We ran HSE06 on Cd3HgSe6Zn2 (space group P1) (remark: doubtful: it includes the strain energy of another functional's geometry) and found that its energy of mixing from Cd2ZnSe3 and Hg2ZnSe3 in the Imm2 structure is 0.350 meV/atom.